DFT results

Compound & Space group & System & Method & Remark & Result \\
\hline
12.5 cat% Ge-doped t-ZrO2 (P42/nmc) with dopants filling, one after another, neighboring cation layers normal to the polar-phase a axis & - & unstrained Zr28Ge4O64 supercell & DFT (LDA) & not checked against measurements & shortest axis of the pseudocubic unit cell 5.032 Å; pseudocubic lattice parameter b_pc, with a_pc ≤ b_pc ≤ c_pc 5.032 Å; longest cell edge in the pseudocubic setting 5.097 Å \\
amorphous SiO2 film surface with an areal OH density of 4.1/nm² & - & reaction [C4H10O2Si]H* + RuO4 → [C4H10O2Si]ORuO2(OH)* at a full inhibitor layer of butyltrihydroxysilane (bound by Si(nBu)(OH)3 + H* → SiC4H11O2* + H2O; 2.8 per nm²), 1.45 nm² surface unit cell, gas-phase pressure of 10 Pa & transition-state theory on r²SCAN+rVV10 & not checked against measurements; one patch of a glass that a learned potential made; the product can fall back, so it assumes a further step that takes 1 s; the slab has a lower form; with estimated vibrations & log10(net TOF / s⁻¹) at 150 °C, without competing reactions -7.1; log10(net TOF / s⁻¹) at 250 °C, without competing reactions -5.6; log10(net TOF / s⁻¹) at 350 °C, without competing reactions -5.9 \\
a-Si3N4 with an areal density of 4.3 per nm² for NH2 and 4.3 per nm² for NH & - & reaction MoO2Br2 → MoO2Br2* (in which the surface's Si-N bond parts) at a full inhibitor layer of acetylacetone (enol) (bound by Hacac + NH2* → C5H7O2* + NH3; 3.4 per nm²), less one molecule per cell,, 1.16 nm² surface unit cell, gas-phase pressure of 10 Pa & transition-state theory on rev-vdW-DF2//r²SCAN+rVV10 & not checked against measurements; an unconfirmed saddle; its edge-sharing tetrahedra may be unusually reactive; one patch of a glass that a learned potential made; the slab has a lower form; with estimated vibrations & log10(net TOF / s⁻¹) at 250 °C, without competing reactions -11.7; log10(net TOF / s⁻¹) at 400 °C, without competing reactions -9.2; log10(net TOF / s⁻¹) at 550 °C, without competing reactions -8.6 \\
bare Cu(100) & - & ordered monolayer of the thiol C12H10S (R-SH → RS* + ½ H2, R = biphenyl-4-yl), 4.51 molecules per nm², 2 per cell & BEEF-vdW on rev-vdW-DF2 geometries & this kind of calculation missed its lab check; without the metal adatoms that real thiolates bind; such changes were mostly too negative & change in work function after coating (Δφ) -1.17 eV \\
Si(111):H with one H per top Si & - & etch step (*Si)GeHF2 → *SiF + GeHF(g) (GeHF leaving), surface area of 1.15 nm² per cell & transition-state theory on ωB97M-V//r²SCAN+rVV10 & r2SCAN+rVV10 missed its lab check on barriers & log10 of the barrier-crossing rate constant in s⁻¹ at 25 °C -9.0; log10 of the barrier-crossing rate constant in s⁻¹ at 250 °C 0.4; log10 of the barrier-crossing rate constant in s⁻¹ at 600 °C 5.5 \\
w-AlN:Sc with Sc at 8.33% of cation sites & - & (0001) layer biaxially strained by +2%, one quasi-random Al44Sc4N48 structure, one polar domain & DFT-PBEsol & not checked against measurements & e33 2.35 C/m2; e31 -0.59 C/m2; e15 -0.19 C/m2; e31,f piezoelectric coefficient of a substrate-clamped film -1.67 C/m2 \\
clean W(110) surface & - & reaction [C6H5N]H* + HfCp2Cl2 → [C6H5N]Hf(C5H5)2Cl* + HCl (HfCp2Cl2 = dichlorobis(cyclopentadienyl)hafnium) at a full inhibitor layer of aniline (bound by aniline → C6H6N* + ½ H2; 2.0 per nm²), 1.48 nm² surface unit cell, gas-phase pressure of 10 Pa & transition-state theory on rev-vdW-DF2//r²SCAN+rVV10 & not checked against measurements; from a constrained structure, not a true saddle; with estimated vibrations & decadic logarithm of the rate coefficient in s⁻¹ for reaction out of the adsorbed state at 250 °C 2.8 \\
anatase TiO2 & I41/amd & substitutional Fe impurity at the Ti site, charge +2, spin 2, about Cs symmetry, nucleus: O with 1 Fe at 1.78 Å and 2 Ti at 2.03 to 2.06 Å, 1.78 Å from the atom with the most spin & hybrid DFT (HSE06) & a lower, rearranged state exists & a_iso(¹⁷O) -2.18 MHz; b(¹⁷O) in A∥ = a + 2b 6.47 MHz; ¹⁷O C_Q -7.36 MHz; nuclear quadrupole coupling asymmetry η 0.23; site spin magnetisation (Voronoi-cell integration) 0.030 electrons; atomic s spin population ρ_s (PAW sphere) 0.001 electrons \\
gas-phase reaction Al(hfac)(CH3)2 → Al(CF2C(O)CHC(CF3)O)(CH3) + CH3F & - & hfac: hexafluoroacetylacetonate & CCSD(T)//PBE0-D3(BJ) & not checked against measurements & heat of reaction, ΔH, at 298 K 131.8 kJ/mol \\
gaseous SiCl(NH3)⁻ & - & triplet, in loosely held pieces, anion of: amminechlorosilicon & B2GP-PLYP-D3(BJ)//ωB97X-D3(BJ) & the singlet is spin-contaminated, so the true gap is probably about twice this & E(singlet) − E(triplet) 0.23 eV \\
gaseous Zn(OH) & - & name: hydroxozinc & ωB97M-V//ωB97X-D3(BJ) & - & energy change of the cation on relaxation from the neutral geometry -0.08 eV; E(anion//anion) − E(anion//neutral) -0.09 eV \\
gaseous Sc(allyl)3 & - & - & PBE0-D3(BJ) & - & shortest Sc-C distance, centre to ligand 2.353 Å; largest Sc-C separation between central Sc and a ligand C 2.443 Å; IAO charge on the central Sc 1.35 e; QTAIM charge on the central Sc 1.81 e \\
gaseous NiOI & - & name: iodooxonickel & ωB97X-D3(BJ) & - & energy of zero-point vibrations 0.052 eV \\
neutral Ga atom interacting with a neutral Hg atom in vacuum & - & collision treated classically, repulsive wall only, lowest state found, as a function of relative translational energy & scalar-relativistic MP2 & not checked against measurements & transport cross-section σ_tr at E = 100 eV 4.81 Å²; transport cross-section σ_tr at E = 300 eV 3.13 Å² \\
Cu on Se's site in free-standing monolayer 2H-MoSe2 & - & - & r²SCAN+rVV10 & a lower bound, as the guest's own compounds aren't counted; not checked against measurements & E_form of the neutral defect, Mo-rich, Cu reference: fcc bulk 2.55 eV; E_form of the neutral defect, Se-rich, Cu reference: fcc bulk 3.57 eV \\
the gas-phase reaction TiFCl3 → TiFCl2 + Cl & - & - & PBE0-D3(BJ) & - & bond dissociation energy at 298 K (as an enthalpy) 373.4 kJ/mol; entropy of reaction at 298 K and 1 bar 145 J/(mol K) \\
zinc-blende GaAs & F-43m & vacancy of Ga, charge -1, spin 1, about C3v symmetry, nucleus: Ga with 4 As at 2.45 to 2.46 Å, 4.86 Å from the atom with the most spin, mean of 3 alike & hybrid DFT (HSE06) & probably depends on the cell's size; the isotropic part lacks core polarization & ⁶⁹Ga A-tensor eigenvalue of least magnitude -6.38 MHz; gallium-69 hyperfine parameter along the principal axis of second-strongest coupling -6.63 MHz; gallium-69 hyperfine parameter along the principal axis of strongest coupling -6.92 MHz \\
gas-phase reaction CF3C(O)CCOH → CF3C(O)CCO + H & - & - & r²SCAN-D4//PBE0-D3(BJ) & not checked against measurements & heat of reaction, ΔH, at 298 K 254.5 kJ/mol \\
the aqueous cleavage of the Ga-P bond of Ga(OH)2(H2O)-PH2 (a cluster model of GaP) by acid hydrolysis with H3O⁺ & - & 4 further explicit waters, etchant at 1 mol/L, hydrolysis & r²SCAN-D4/SMD//B3LYP-D4 & this method missed its lab check; the metal has fewer neighbors than in many solids, so may react far more easily than its film; the metal may hold too few waters; ωB97M-V's barriers on metals are below measured ones & Gibbs free energy barrier at 25 °C (largest rise from the reactants or any preceding minimum) 54.1 kJ/mol; lg(k/s⁻¹) per bond from Eyring theory at 25 °C and c(etchant) = 1 mol/L 3.3 \\
MFM capacitor at 0 V (ferroelectric: tetragonal P4mm PbTiO3 (001), both electrodes: Pt (001)) & - & 17 cation planes thick, ending in TiO2, fcc Pt strained to fit the film, abrupt single-domain model, with Nb in place of all the outermost cations at its top interface, at the top electrode & r²SCAN+rVV10 & this method missed its lab check; includes any change in the interface's bonding & Δφ_Bn on switching P from pointing toward the electrode to pointing away from it -0.38 eV; electron barrier change ΔΦ_n upon switching, scaled to the thick-film limit (polarization away from the electrode minus toward it) -0.38 eV; λ_eff of the electrode/film interface -0.018 Å \\
Hf0.5Zr0.5O2:(In,Ta) in the polar Pca2₁ phase, on 6.25% and 6.25% of cation sites respectively & - & stress-free, Hf14Zr14In2Ta2O64 SQS supercell, one configuration & DFT-PBEsol & not checked against measurements & lattice constant a 5.244 Å; b 5.029 Å; c 5.057 Å \\
Au & Fm-3m & Cu migration by the vacancy mechanism, path: the lowest for long-range travel, on Au's site, paired with a vacancy of Au & DFT (r2SCAN) & a rival form or path lies close; the same calculation in PBEsol missed its lab check & activation volume for migration (positive when the barrier increases with pressure) 2.9 Å^3; dE_m/dε for in-plane biaxial strain, (111) plane (ε > 0 in tension, min. over orientations) -22 meV/%; rate of change of the diffusion barrier with equibiaxial tensile strain in the (111) plane, highest value over orientations -8 meV/%; minimum strain derivative of the migration barrier over orientations, uniaxial stress along [100] (tensile strain positive) -33 meV/%; maximum strain derivative of the migration barrier over orientations, uniaxial stress along [100] (tensile strain positive) 14 meV/% \\
Si-O bond breaking by HF(aq) in SiO2 modeled as a Si(OSiH3)(OH)2-OSiH3 cluster & - & 1 further explicit water, etchant at 1 mol/L, an alternative to the lowest path found, associative path & DLPNO-CCSD(T)/CBS//B3LYP-D4 plus ωB97M-V/SMD solvation & this method missed its lab check & Gibbs free energy barrier at 25 °C (largest rise from the reactants or any preceding minimum) 92.4 kJ/mol \\
cerium-doped HfO2 in the polar Pca2_1 phase, Ce on 12.5% of cation sites & - & (001) film, equibiaxial strain +2%, one SQS realization, cell contents Hf28Ce4O64 & DFT-PBEsol & not checked against measurements & lattice constant a 5.371 Å; b 5.173 Å; c 5.038 Å \\
clean InP(110) surface & - & reaction Mg (adatom) + In (top layer) → Mg (top layer) + In (adatom) (an adatom's exchange into the top layer), A = 1.47 nm² per surface cell & RPBE//r²SCAN+rVV10 & not checked against measurements; its electronic state is in doubt & reaction barrier 0.73 eV; reverse activation energy 1.43 eV; maximum uphill energy along the reaction pathway, from any state to any later one 0.80 eV \\
non-crystalline In–Ga–Zn oxide with [In]:[Ga]:[Zn] = 1:2:1 & - & O atom (bonded to 1 In and 2 Ga; 3.90 Å from the defect) at an O vacancy holding one H (charge -1; as H on metal; the missing O was bonded to 1 Ga and 3 Zn; nearest metals Zn at 1.7 Å, Zn at 1.8 Å, Zn at 2.3 Å, Ga at 2.8 Å and In at 3.5 Å) & HSE06 on r²SCAN geometries & such values missed their lab check; a learned potential made the glass; metals trap two of the electrons, and in HSE06 such forms are almost never as stable as charge +1 & nuclear quadrupole coupling constant C_Q of ¹⁷O 4.75 MHz \\
Me-amd adsorbed on Sc/Si-terminated ScSi(010) (axes c < a < b) & - & Me-amd: N,N'-dimethylacetamidinate & optB88-vdW//rev-vdW-DF2 & the same calculation in rev-vdW-DF2 missed its lab check; the program warned about an electronic state & E_f [CH4(g)/NH3(g)/H2(g) reference] 1.77 eV \\
ordered Hf0.5Zr0.5O2 & Pc & W–vacancy defect pair (W_Hf–V_Hf), ordered phase of the alloy, minimum-energy defect configuration at each q & hybrid DFT (HSE06) & energies and stresses disagree on it; not checked against measurements & pressure coefficient of the (-2/-3) charge transition level with respect to the valence band edge 11 meV/GPa; pressure dependence of the (-2/-3) level depth below E_C, d(E_C − E_T)/dP 0 meV/GPa \\
dysprosium-doped Hf0.5Zr0.5O2 in the polar Pca2_1 phase, Dy on 6.25% of cation sites with compensating V_O on 1.56% of O sites & - & fully relaxed, one Hf15Zr15Dy2O63 SQS, uniform shift-across (SA) switching path through Pbcm, O passing through the cation planes & DFT (r2SCAN) & the same calculation in r2SCAN+rVV10 missed its lab check; real films switch at far lower fields & intrinsic coercive field for forward switching, from the steepest slope of the energy path 17.8 MV/cm; intrinsic coercive field from the maximum slope of the switching path, backward 16.9 MV/cm \\
wurtzite-structure GaN with an overall cation-site Sc fraction of 41.7% and the dopants placed only in every other basal plane & - & unstrained Ga28Sc20N48 supercell & r²SCAN+rVV10 & not checked against measurements & static dielectric constant perpendicular to c at fixed strain 11.31; ε_33^S (static) 12.71 \\
hydrogenated amorphous silicon carbide (SiC:H) with 42% H (modelled as Si40C44H60) & - & one Kr atom, at one cell's bottleneck, centred 1.42 Å from the nearest atom of the undisturbed glass, closest contact Kr to H 2.28 Å & transition-state theory on r²SCAN+rVV10 & not checked against measurements; the glass is a bond-switching model; uncertain by an order of magnitude or more; a real film may be far more permeable & log10 P at 25 °C for that cell (dilute-gas permeability P in mol/(m·s·Pa)) -68.0; log10 P at 200 °C for that cell (dilute-gas permeability P in mol/(m·s·Pa)) -48.3; log10 P at 400 °C for that cell (dilute-gas permeability P in mol/(m·s·Pa)) -38.2 \\
gaseous SiF2(OH)2 & - & name: difluorodihydroxysilane & r²SCAN-D4//ωB97X-D3(BJ) & not checked against measurements & vertical ionization potential 12.30 eV; adiabatic IE 11.54 eV \\